1. K2ZrTiO6 in Cm, +0.8% uniaxial strain along [100]: DD-r2SCANH calculated minimum direct energy gap 5.104 eV